Calculated properties

Q: What does HSE06, on the structure from r2SCAN, of the electrons alone, at long wavelengths give for Cs2Sc(HPO3)2Cl in P-3m1, No. 164?
A: The n (HSE06) is 1.601 and the optical birefringence from the HSE06 hybrid functional is 0.054.